## gaseous ZrCl3(OCH2CF3), name: trichloro(2,2,2-trifluoroethoxo)zirconium
r2SCAN-D4//ωB97X-D3(BJ) results
remark: not checked against measurements
IP_vert: 10.74 eV
adiabatic ionization energy (AIE) including structural rearrangement of the cation: 10.33 eV
vertical electron affinity EA_v: 0.43 eV
AEA: 1.26 eV
anion vertical detachment energy: 2.19 eV

## the reaction AlH3(N(CH3)3)* → AlH2(N(CH3)3)* + H* on Al/Ni-terminated NiAl(110) precovered with 1.8 (Cp) per nm², 1.64 nm² cell
harmonic transition-state theory on r2SCAN+rVV10//rev-vdW-DF2 results
remark: the same calculation in rev-vdW-DF2 missed its lab check on clean surfaces' barriers; may be too fast, as any rise to the separated fragments isn't counted
log10(k<sub>1</sub>/s⁻¹), forward step, T = 200 °C: 11.0
log10(k<sub>1</sub>/s⁻¹), forward step, T = 300 °C: 11.4
log10(k<sub>1</sub>/s⁻¹), forward step, T = 400 °C: 11.7
log10 of the reactive sticking probability at 300 °C, assuming no blocking by the layer: 0.0

## the reaction Hf(N(CH3)2)2(NH2)* → Hf(N(CH3)2)2(NH)* + H* on Hf/N-terminated HfN(100)
harmonic transition-state theory on optB88-vdW//rev-vdW-DF2 results
remark: the same calculation in rev-vdW-DF2 missed its lab check on barriers; the program warned about an electronic state; the barrier may be too low, as DFT didn't follow the whole path
log10(k<sub>1</sub>/s⁻¹), forward step, T = 200 °C: 6.0
log10(k<sub>1</sub>/s⁻¹), forward step, T = 300 °C: 7.2
log10(k<sub>1</sub>/s⁻¹), forward step, T = 400 °C: 8.0
log10 of the reverse rate coefficient in s⁻¹ per surface site at 300 °C, for unit coverages of the reacting species: -0.7

## hawleyite (cadmium monosulfide), arsenic atom occupying a sulfur lattice site, in the growth that favours it most, with chemical potentials relative to the elements of -0.1 eV for As and -1.38 eV for S
r2SCAN with HSE06 band edges results
remark: not checked against measurements
E<sub>f</sub>(q = +3, E<sub>F</sub> = E<sub>VBM</sub>): 0.26 eV
E<sub>f</sub>(q = +2, E<sub>F</sub> = E<sub>VBM</sub>): 0.56 eV
E<sub>f</sub>(q = +1, E<sub>F</sub> = E<sub>VBM</sub>): 0.87 eV
E<sub>f</sub>(q = -1, E<sub>F</sub> = E<sub>VBM</sub>): 2.36 eV

## lanthanum osmium boride (LaOs<sub>2</sub>B<sub>2</sub>) [Fddd, No. 70], r2SCAN structure, axes a < b < c
DFT-r2SCAN results
average Fermi velocity: 4.28 ×10⁵ m/s

## interstitial Y in amorphous Al<sub>2</sub>O<sub>3</sub>, charge +3, Fermi level at mid-gap, mean over cells' lowest sites
r2SCAN+rVV10 on r2SCAN geometries results
remark: not checked against measurements; a learned potential made the glass; the glass settled further in some cells
solution energy with bulk yttrium as the reference state: -4.04 eV
solution energy relative to a free Y atom: -8.37 eV

## wurtzite AlN(0001) sandwiched between short-circuited Ti(0001) electrodes, 8 cation planes thick, hcp Ti strained to fit the film, single domain, planes counted from the interface that the polarization points away from
r2SCAN+rVV10 results
remark: not checked against measurements; the electrode is strained by up to 5.9%; an interface reacted
out-of-plane polar cation–anion displacement in cation layer 1: 3.19 Å
out-of-plane polar cation–anion displacement in cation layer 2: 0.59 Å
out-of-plane polar cation–anion displacement in cation layer 3: 0.60 Å
out-of-plane polar cation–anion displacement in cation layer 4: 0.60 Å
out-of-plane polar cation–anion displacement in cation layer 5: 0.60 Å
out-of-plane polar cation–anion displacement in cation layer 6: 0.60 Å

## Cl_i in amorphous InGaZnO<sub>4</sub> with a low mass density of 4.75 g/cm³, charge -1, as a chloride ion, with Cl bonded to In at 2.47 Å, Zn at 2.80 Å
DFT-r2SCAN results
remark: a learned potential made the glass
highest defect-mode frequency in the harmonic, fixed-host approximation: 229 cm⁻¹
Bader charge q<sub>Bader</sub> of that Cl: -0.66 e